DFT results

m-hafnium oxide, Lu incorporated on the Hf sublattice, charge +1, spin 1, about C1 symmetry, nucleus: Hf with 7 O at 2.04 to 2.23 Å, 2.14 Å from the atom with the most spin; r²SCAN on HSE06 geometries (remark: a lower, rearranged state exists; the isotropic part lacks core polarization); isotropic ¹⁷⁷Hf hyperfine coupling a: -10.0 MHz; axial ¹⁷⁷Hf hyperfine coupling b (A∥ = a + 2b): -0.35 MHz